DFT results

With r²SCAN, we obtain for TiV4Ga in Cmmm a total magnetic moment per atom of 0.0 μB/atom. Calculations on KSrMnBr6 in P-31c with r2SCAN+U+rVV10 yield a J<sub>s</sub> of 0.15 T and a spin polarization of the density of states at the Fermi level of 100 %. Calculations on Sr3CaSe4 in P4/mmm with r2SCAN+rVV10 yield an in-plane (ab) hole effective mass of 0.79 mₑ and a hole effective mass along c of 0.87 mₑ. Calculations on RhPdGaAl in P4mm with r²SCAN yield a per-atom electron population of the occupied Ga(4p) states of 2.1, a normalized first moment of the occupied Ga 4p projected density of states about E<sub>F</sub> of -4.65 eV, a per-atom electron population of the occupied Al(3p) states of 2.1 and a normalized first moment of the occupied Al 3p projected density of states about E<sub>F</sub> of -4.67 eV. With r²SCAN, we obtain for Pd5Si in C2/m a N_4d(E<sub>F</sub>) of Pd in states/(eV·Pd atom) of 0.46 and a N_3p(E<sub>F</sub>) of Si in states/(eV·Si atom) of 0.27. With r²SCAN, we obtain for CeCu2Ge2 in No. 139 an atomic volume of 18 Å3/atom. Calculations on PdRhSe4 in P2/m with r2SCAN+rVV10 yield an average interband contribution to Im(ε) in the 800–2500 nm range of 34. Calculations on YMg11Rh in C2/m with r²SCAN yield a worst-axis resistivity scaling figure of merit ρ<sub>0</sub> × λ of 16.3 ×10⁻¹⁶ Ω m². With r2SCAN+rVV10, we obtain for Ba4PS2 in Cmcm a main component V<sub>zz</sub> of the EFG tensor at P of -3.68 ×10²¹ V/m², a P quadrupolar asymmetry parameter η<sub>Q</sub> of 0.83, a main component V<sub>zz</sub> of the EFG tensor at S of -0.18 ×10²¹ V/m², a S quadrupolar asymmetry parameter η<sub>Q</sub> of 0.96, an absolute value of the nuclear quadrupole coupling constant of sulfur of 0.310 MHz and a position of the highest-frequency peak in the sulfur NQR spectrum of 0.177 MHz. Calculations on Ca2AgAu3Al4 in P-4m2 with r²SCAN yield a real dielectric function ε<sub>1</sub>(633 nm) of -12 and an imaginary relative permittivity (2nk) at 633 nm of 12. Calculations on BiTeSe in C2/m with r2SCAN+rVV10 shifted to the HSE06 gap yield a refractive index in the long-wavelength limit of 4.25, a clamped-ion dielectric permittivity ε(∞) of 18.1, a real part of the complex refractive index at 589 nm of 4.86, a birefringence Δn at long wavelengths of 0.527, a birefringence Δn at 589 nm of 0.354 and an E<sub>onset</sub> (direct absorption, α = 1/μm) of 0.75 eV. Calculations on CaSn2S4 in Pnma with r2SCAN+rVV10 yield a m<sub>e</sub>* along c of 0.47 mₑ, an effective electron mass in the b direction of 0.82 mₑ and an electron mass parallel to the a-axis of 2.1 mₑ. Calculations on RbNaCd3S4 in Cm with r2SCAN+rVV10 shifted to the HSE06 gap yield a refractive index (589 nm, 20° from c) of 2.21, a b-axis refractive index at 589 nm of 2.29 and a RI at 589 nm (vibration direction 65° from a) of 2.34. Calculations on La<sub>5</sub>Al<sub>5</sub>Sn in P-6m2 with r²SCAN yield a wavelength of the reflectance dip of 490 nm and a reflectance at the dip of 54 %. Calculations on recoil-free γ-ray resonance absorption by tin-119 in chalcopyrite-type zinc tin diphosphide with r²SCAN yield a Sn isomer shift δ (vs. CaSnO<sub>3</sub> or SnO<sub>2</sub>) of 1.63 mm/s, a tin quadrupole splitting Δ of -0.02 mm/s, a main component V<sub>zz</sub> of the EFG tensor at Sn of 0.28 ×10²¹ V/m² and a Sn quadrupolar asymmetry parameter η<sub>Q</sub> of 0.00. With r2SCAN+rVV10, we obtain for FrSbO<sub>3</sub> in R-3 a first-neighbor distance r(Sb–O) of 2.00 Å and a first-neighbor distance r(Fr–O) of 2.81 Å. With r²SCAN, we obtain for PtZnGa in P4/nmm a σ<sub>abs</sub>/V for a small spherical nanoparticle in water at λ = 400–700 nm of 26 μm²/μm³ and a σ<sub>abs</sub>/V for a small spherical nanoparticle in water at λ = 700–1350 nm of 2.2 μm²/μm³. Calculations on Cs<sub>2</sub>TaClF<sub>6</sub> in C2/m with r²SCAN yield an atomic volume of 23 Å3/atom. With r2SCAN+U, we obtain for Bi<sub>2</sub>CoSnO<sub>6</sub> in P2<sub>1</sub>/c an electron effective mass m<sub>e</sub>* at 3° to [10−1] of 2.9 mₑ, an effective electron mass at 22° to the a* axis of 3.7 mₑ and an effective electron mass in the b direction of 6.8 mₑ. With r²SCAN, we obtain for trinickel boride (Ni<sub>3</sub>B) in P2<sub>1</sub>/m a G of 68.2 GPa, a Young's modulus E of 186 GPa, a Poisson ratio of 0.37, a ρ of 8.33 g/cm3, a bulk modulus B of 232 GPa and a universal elastic anisotropy index of 1.4. Experiment gives Ni3B (orthorhombic, Pnma) a density of 8.2 g/cm³ (theoretical density from lattice). Calculations on TiPd<sub>3</sub>Zn in C2/c with r²SCAN yield a C<sub>11</sub> of 271 GPa, a C<sub>12</sub> of 144 GPa, a C<sub>13</sub> of 108 GPa, a C<sub>22</sub> of 237 GPa, a C<sub>23</sub> of 130 GPa and a C<sub>33</sub> of 281 GPa. With r²SCAN, we obtain for lithium metaantimonate (LiSbO<sub>3</sub>) in Pnna a B<sub>0</sub> of 116 GPa. Calculations on GdSbTe3 in R3m with r2SCAN+rVV10 yield an average QTAIM atomic volume of Gd of 18.9 Å3, an average QTAIM atomic volume of Sb of 26.4 Å3 and an average QTAIM atomic volume of Te of 41.1 Å3. With r2SCAN+rVV10, we obtain for YGaSe<sub>2</sub> in R-3m an average QTAIM atomic volume of Y of 15.3 Å3, an average QTAIM atomic volume of Ga of 22.3 Å3 and an average QTAIM atomic volume of Se of 33.3 Å3.